Calculated properties

1. YHf3Ir2 (space group Fmm2): r²SCAN ρph(300 K) along the best-conducting direction (r2SCAN) 65.44 uOhm cm, ratio of the largest to the smallest principal resistivity calculated with r2SCAN 1.83, Ziman resistivity ρe-ph at T = 77 K (r²SCAN) 17.57 uOhm cm, phonon-limited (1/ρ)(dρ/dT) at T = 300 K 0.346 % per K, Drude momentum relaxation time at T = 300 K calculated with r²SCAN 8.3 fs, r2SCAN plasma frequency 2.59 eV
2. Dy6IrSe5 (space group C2/m): r²SCAN ρph(300 K) along the best-conducting direction (r2SCAN) 107.23 uOhm cm
3. Sc2VCo3 (space group R-3m): r²SCAN ρph(300 K) along the best-conducting direction (r2SCAN) 13.71 uOhm cm
4. CaErTe2 (space group R-3m): r²SCAN ρph(300 K) along the best-conducting direction (r2SCAN) 28.56 uOhm cm
5. TbZrPt6 (space group P4/mmm): r²SCAN ρph(300 K) along the best-conducting direction (r2SCAN) 11.15 uOhm cm
6. ScAgAl2 (space group P4/mmm): r²SCAN ρph(300 K) along the best-conducting direction (r2SCAN) 9.65 uOhm cm, ratio of the largest to the smallest principal resistivity calculated with r2SCAN 1.01, Ziman resistivity ρe-ph at T = 77 K (r²SCAN) 1.32 uOhm cm, r2SCAN phonon-limited TCR at 300 K 0.375 % per K, Drude momentum relaxation time at T = 300 K calculated with r²SCAN 15.0 fs, r2SCAN plasma frequency 5.80 eV
7. Ti3Ta2C4 (space group P-3m1): r²SCAN ρph(300 K) along the best-conducting direction (r2SCAN) 17.87 uOhm cm, ratio of the largest to the smallest principal resistivity calculated with r2SCAN 1.09, Ziman resistivity ρe-ph at T = 77 K (r²SCAN) 1.32 uOhm cm, r2SCAN phonon-limited TCR at 300 K 0.495 % per K, electron momentum relaxation time at 300 K (Drude model) 18.7 fs, r2SCAN plasma frequency 3.78 eV
8. Nb2S (space group P4/nmm): r²SCAN ρph(300 K) along the best-conducting direction (r2SCAN) 48.40 uOhm cm, ratio of the largest to the smallest principal resistivity calculated with r2SCAN 4.02, Ziman resistivity ρe-ph at T = 77 K (r²SCAN) 9.75 uOhm cm, r2SCAN phonon-limited TCR at 300 K 0.368 % per K, Drude momentum relaxation time at T = 300 K calculated with r²SCAN 5.8 fs, r2SCAN plasma frequency 3.62 eV
9. ScHf2N3 (space group C2/m): r²SCAN ρph(300 K) along the best-conducting direction (r2SCAN) 13.37 uOhm cm, ratio of the largest to the smallest principal resistivity calculated with r2SCAN 1.10, Ziman resistivity ρe-ph at T = 77 K (r²SCAN) 1.32 uOhm cm, r2SCAN phonon-limited TCR at 300 K 0.446 % per K, Drude momentum relaxation time at T = 300 K calculated with r²SCAN 7.2 fs, r2SCAN plasma frequency 6.97 eV
10. PrNiAs (space group P63/mmc): r²SCAN ρph(300 K) along the best-conducting direction (r2SCAN) 40.02 uOhm cm
11. Sc4AsSe3 (space group Pm-3m): r²SCAN ρph(300 K) along the best-conducting direction (r2SCAN) 30.46 uOhm cm, ratio of the largest to the smallest principal resistivity calculated with r2SCAN 1.00, Ziman resistivity ρe-ph at T = 77 K (r²SCAN) 4.77 uOhm cm, r2SCAN phonon-limited TCR at 300 K 0.360 % per K, Drude momentum relaxation time at T = 300 K calculated with r²SCAN 6.1 fs, r2SCAN plasma frequency 5.14 eV
12. ScPtCu2 (space group I4/mmm): r²SCAN ρph(300 K) along the best-conducting direction (r2SCAN) 9.15 uOhm cm
13. CaRhCu (space group Imma): r²SCAN ρph(300 K) along the best-conducting direction (r2SCAN) 21.21 uOhm cm
14. MgHf4N5 (space group C2/m): r²SCAN ρph(300 K) along the best-conducting direction (r2SCAN) 18.98 uOhm cm, ratio of the largest to the smallest principal resistivity calculated with r2SCAN 1.83, Ziman resistivity ρe-ph at T = 77 K (r²SCAN) 3.20 uOhm cm, phonon-limited (1/ρ)(dρ/dT) at T = 300 K 0.416 % per K, Drude momentum relaxation time at T = 300 K calculated with r²SCAN 5.7 fs, r2SCAN plasma frequency 5.87 eV
15. ZrMoN (space group P4/nmm): r²SCAN ρph(300 K) along the best-conducting direction (r2SCAN) 18.36 uOhm cm, ratio of the largest to the smallest principal resistivity calculated with r2SCAN 1.15, Ziman resistivity ρe-ph at T = 77 K (r²SCAN) 1.71 uOhm cm, r2SCAN phonon-limited TCR at 300 K 0.423 % per K, Drude momentum relaxation time at T = 300 K calculated with r²SCAN 10.1 fs, r2SCAN plasma frequency 5.01 eV
16. C40 NbSi2: r²SCAN ρph(300 K) along the best-conducting direction (r2SCAN) 21.27 uOhm cm, ratio of the largest to the smallest principal resistivity calculated with r2SCAN 1.86, Ziman resistivity ρe-ph at T = 77 K (r²SCAN) 2.48 uOhm cm, r2SCAN phonon-limited TCR at 300 K 0.411 % per K, Drude momentum relaxation time at T = 300 K calculated with r²SCAN 13.2 fs, r2SCAN plasma frequency 3.47 eV; vs experiment: plasma energy = 2.3 eV (optical)
17. Ti8C5 (space group R-3m): r²SCAN ρph(300 K) along the best-conducting direction (r2SCAN) 40.79 uOhm cm
18. Hf8C2N3 (space group C2/m): r²SCAN ρph(300 K) along the best-conducting direction (r2SCAN) 40.75 uOhm cm
19. Ti6C5 (space group C2/m): r²SCAN ρph(300 K) along the best-conducting direction (r2SCAN) 14.24 uOhm cm, phonon-limited mass resistivity at 300 K 76.6 μΩ cm g/cm³
20. Nd6MgS8 (space group Fm-3m): r²SCAN ρph(300 K) along the best-conducting direction (r2SCAN) 24.98 uOhm cm
21. CaNiSi2 (space group Cmcm): r²SCAN ρph(300 K) along the best-conducting direction (r2SCAN) 14.10 uOhm cm
22. La4Zn2O (space group I4/mmm): r²SCAN ρph(300 K) along the best-conducting direction (r2SCAN) 50.87 uOhm cm
23. HoPt2Si (space group Pnma): r²SCAN ρph(300 K) along the best-conducting direction (r2SCAN) 53.03 uOhm cm
24. BaPd5Sn3 (space group Cmcm): r²SCAN ρph(300 K) along the best-conducting direction (r2SCAN) 33.44 uOhm cm
25. NdCoSi3 (space group I4mm): r²SCAN ρph(300 K) along the best-conducting direction (r2SCAN) 22.79 uOhm cm
26. ZrTa2C3 (space group Immm): r²SCAN ρph(300 K) along the best-conducting direction (r2SCAN) 18.29 uOhm cm
27. Zr4PdGa (space group I422): r²SCAN ρph(300 K) along the best-conducting direction (r2SCAN) 52.77 uOhm cm
28. TiNbB2 (space group Amm2): r²SCAN ρph(300 K) along the best-conducting direction (r2SCAN) 7.37 uOhm cm
29. Y3Cu2Ge4 (space group C2/m): r²SCAN ρph(300 K) along the best-conducting direction (r2SCAN) 33.37 uOhm cm, ratio of the largest to the smallest principal resistivity calculated with r2SCAN 2.80, Ziman resistivity ρe-ph at T = 77 K (r²SCAN) 8.10 uOhm cm, r2SCAN phonon-limited TCR at 300 K 0.355 % per K, Drude momentum relaxation time at T = 300 K calculated with r²SCAN 10.1 fs, r2SCAN plasma frequency 3.23 eV
30. HfReSi (space group P-62m): r²SCAN ρph(300 K) along the best-conducting direction (r2SCAN) 25.20 uOhm cm, ratio of the largest to the smallest principal resistivity calculated with r2SCAN 3.15, Ziman resistivity ρe-ph at T = 77 K (r²SCAN) 6.01 uOhm cm, r2SCAN phonon-limited TCR at 300 K 0.384 % per K, Drude momentum relaxation time at T = 300 K calculated with r²SCAN 18.8 fs, r2SCAN plasma frequency 2.37 eV
31. Tm2GaGe (space group P2_1/m): r²SCAN ρph(300 K) along the best-conducting direction (r2SCAN) 17.00 uOhm cm
32. Nb6InC4 (space group Cmcm): r²SCAN ρph(300 K) along the best-conducting direction (r2SCAN) 46.31 uOhm cm